First-principles data

With rev-vdW-DF2, we obtain for As4Se3 [R-3m] (at 4.5 GPa) (remark: without LO-TO splitting) a top optical phonon of 263 cm⁻¹. With GGA-PBEsol, we obtain for Ti3MoCuNi [I4/mmm, no. 139] ((110) in-plane biaxial strain of +2%, no out-of-plane cell relaxation) (remark: without LO-TO splitting) a top optical phonon of 274 cm⁻¹. With GGA-PBEsol, we obtain for InBiO4 [Cmmm] (remark: without LO-TO splitting) a top optical phonon of 653 cm⁻¹. With rVV10, we obtain for AlBiSe [P21/m, no. 11] (remark: without LO-TO splitting) a top optical phonon of 365 cm⁻¹. With GGA-PBEsol, we obtain for Ge3Si5 [R3m, no. 160] (uniaxial strain ε = +0.8% along [0001]) (remark: without LO-TO splitting) a top optical phonon of 485 cm⁻¹. With PET-OMat-S (machine-learned potential), we obtain for Ti3Si [I4/mmm] (remark: without LO-TO splitting) a top optical phonon of 310 cm⁻¹. With r²SCAN, we obtain for La2Ag6AlGa3 [P-6m2, no. 187] (remark: without LO-TO splitting) a top optical phonon of 273 cm⁻¹. Calculations on W2Ru2GeSi7 [P4mm] with MACE-MPA-0 (machine-learned potential) (remark: without LO-TO splitting) yield a top optical phonon of 374 cm⁻¹. Calculations on Pt3Al [Pm-3m] (-0.8% biaxial strain in the (110) plane) with GGA-PBEsol (remark: without LO-TO splitting) yield a top optical phonon of 231 cm⁻¹. Calculations on SrSnO3 [Cmcm, no. 63] (uniaxial strain ε = -1.6% along [100]) with GGA-PBEsol (remark: without LO-TO splitting) yield a top optical phonon of 657 cm⁻¹. Calculations on Ba2SH2 [P-3m1, no. 164] (P = 4.5 GPa) with r²SCAN (remark: without LO-TO splitting) yield a top optical phonon of 838 cm⁻¹. Calculations on Sr2AuGe [Amm2] with GGA-PBEsol (remark: without LO-TO splitting) yield a top optical phonon of 172 cm⁻¹.